Calculated properties

When GeSb4Se7 in P-3m1 is calculated with BEEF-vdW, the E_f is -0.26 eV atom⁻¹.
When ZnO (zincite, P63mc) is measured, the formation enthalpy is -83.7 kcal/mol (298 K). When ZnO in Pm-3m is calculated with SevenNet-0 (machine-learned potential), the E_f is -0.76 eV atom⁻¹.
When Ca2OS in I-42d is calculated with DFT-PBEsol, the E_f is -2.42 eV atom⁻¹.
When Bi5InSr2 in Cmmm is calculated with DFT-PBEsol, the E_f is -0.47 eV atom⁻¹.
We ran DFT-r2SCAN on GaFe8N4 in I4/m (remark: doubtful: it includes the strain energy of another functional's geometry) and found that its E_f is 0.18 eV atom⁻¹.
When Rh2MgBa3O8 in P-3m1 is calculated with DFT-PBEsol, the E_f is -1.77 eV atom⁻¹.
We ran DFT-HSE06 on Hf2NbIn in Cmcm and found that its E_f is -0.14 eV atom⁻¹.
We ran DFT (LDA) on Sn4Ir3 in R-3m (remark: doubtful: it includes the strain energy of another functional's geometry) and found that its E_f is -0.14 eV atom⁻¹.
We ran MACE-MPA-0 (machine-learned potential) on AlHf2 in Cmcm and found that its E_f is -0.22 eV atom⁻¹.
When Bi2NiSr3O9 in P-3m1 is calculated with DFT-PBEsol, the E_f is -1.74 eV atom⁻¹.
We ran DFT (LDA) on PdGeTe3 in C2/m (remark: doubtful: it includes the strain energy of another functional's geometry) and found that its E_f is -0.09 eV atom⁻¹.
We ran rMS-RPBEl on BeZn4Se4Te in R3m (remark: doubtful: it includes the strain energy of another functional's geometry) and found that its E_f is -0.58 eV atom⁻¹.
When Zr3NbAl2C2 in P-6m2 is calculated with DFT-r2SCAN, the E_f is -0.73 eV atom⁻¹.
When Bi2NiRuTi2 in I-42d is calculated with DFT-PBEsol, the E_f is -0.31 eV atom⁻¹.
When CoMg3O4 in Cmmm is calculated with DFT-PBEsol, the E_f is -2.21 eV atom⁻¹.
When AlGaIr4Ni2 in P4/mmm is calculated with DFT (LDA) (remark: doubtful), the E_f is -0.24 eV atom⁻¹.
We ran rSCAN on IrNi3Ge2Si2 in Pm (remark: doubtful: it includes the strain energy of another functional's geometry) and found that its E_f is -0.41 eV atom⁻¹.
We ran AM05 on Sn2Si3 in Imma (remark: doubtful: it includes the strain energy of another functional's geometry) and found that its E_f is 0.14 eV atom⁻¹.
We ran PBEsol+D3 on Bi2Sr4O in I4mm (remark: doubtful: it includes the strain energy of another functional's geometry) and found that its E_f is -1.71 eV atom⁻¹.
We ran DFT-r2SCAN on Ni6FeCr in P4/mmm (remark: doubtful: it includes the strain energy of another functional's geometry) and found that its E_f is -0.03 eV atom⁻¹.
We ran DFT-r2SCAN on Sc5Al in P-62m and found that its E_f is -0.12 eV atom⁻¹.
We ran DFT (LDA) on Sc2Rh4Cu2B in I4/mmm (remark: doubtful: it includes the strain energy of another functional's geometry) and found that its E_f is -0.70 eV atom⁻¹.
When ScInK2I6 in R3 is calculated with DFT-PBEsol, the E_f is -1.33 eV atom⁻¹.
When Cu8Ag in P-31m is calculated with OFR2 (remark: doubtful: it includes the strain energy of another functional's geometry), the E_f is 0.05 eV atom⁻¹.